{"formula": "monoclinic lead tin selenide PbSn5Se6", "sg": "C2/m", "case": "neutral Ar interstitial defect (Ar_i), 36-atom simulation cell, with respect to the elemental phases", "xc": "r²SCAN", "remark": "doubtful: the cells may differ in a second way, such as a distortion that only some of them made, so their differences needn't come from the stated change", "defect formation enthalpy ΔHf [eV]": 2.58}
{"formula": "orthorhombic ZrAu3 intermetallic", "sg": "Pmmn", "case": "(1 0 0) facet, 9.6 Å thick layer", "xc": "EAM (force field)", "surface formation energy [J/m^2]": 0.99}
{"formula": "monoclinic ordered Cd0.2Hg0.8Te", "sg": "Cm", "case": "Ga-for-Hg substitution (GaHg) (site 2 of 2), substituted fraction x = 1/12", "xc": "GGA-PBEsol", "computed energy of the lowest unoccupied state relative to the highest occupied state [eV]": 0.000}
{"formula": "tetragonal molybdenum cobalt silicide MoCo3Si5", "sg": "I-4m2", "case": "neutral Co self-interstitial (Co_i), cell size N_atoms = 36", "xc": "optB88-vdW", "N(E) within ~0.4 eV of EF [states/eV per atom]": 0.276}
{"formula": "monoclinic calcium aluminum oxide CaAl2O4", "sg": "P21/m", "xc": "HSEsol", "computed electronic band gap [eV]": 6.77}
{"formula": "orthorhombic ordered GaAs0.5Sb0.5", "sg": "Pmn21", "xc": "HISS", "computed electronic band gap [eV]": 0.95, "expt.": "GaAs0.5Sb0.5 (alloy, F-43m): band gap = 0.81 eV"}
{"formula": "rhombohedral Zr2V3Cr intermetallic", "sg": "R-3m", "case": "Nb-for-vanadium substitution (Nb_V), substituted fraction x = 1/12", "xc": "GGA-PBEsol", "N(E) within ~0.4 eV of EF [states/eV per atom]": 1.442}
{"formula": "tetragonal calcium yttrium selenide Ca4YSe5", "sg": "I4/mmm", "xc": "HSE", "remark": "doubtful: it includes the strain energy of another functional's geometry", "formation energy from the elements [eV atom⁻¹]": -2.15}